Simulation summary

According to DFT (r2SCAN), Pd5Zn3 (Pbam) has a lightness (L*) of 82, an a* of 1, a yellowness (b*) of 3 and a CIELAB chroma C* of 3.

According to r2SCAN+rVV10, C7H12ClCuN5O6 (P-1) has a net magnetization of 0.039 T.

According to r2SCAN+rVV10, Rb2NbBr2Cl4 (I4/mmm) has an electron density-of-states effective mass of 1.4 m_e, a Nc at 300 K of 4e+19 per cm³, an energy distance to the next-lowest conduction band with the same spin orientation of 0.04 eV, an energy distance to the bottom of the conduction band of opposite spin of 0.45 eV, a hole effective mass of 1.9 m_e and a density-of-states mass md* for holes of 1.2 m_e.

According to r2SCAN+U shifted to the HSE06 gap, Ba2MnSi2O7 (C2/c) has a refractive index extrapolated to infinite wavelength of 1.71, an optical dielectric constant of 2.94, a real refractive index (589 nm) of 1.73, a Δn (long-wavelength limit) of 0.010, an optical anisotropy Δn (589 nm) of 0.010 and a reciprocal dispersive power of 54.